Compound	Space group	Case	Functional	Nearest N–Al separation [Å]
Al2Cu	I4/mcm	Ti_Al-N_i pair, θ structure, 96-site cell, d = 3.99 Å, no host atom neighbouring both, N with 4 Al neighbours	r²SCAN	1.87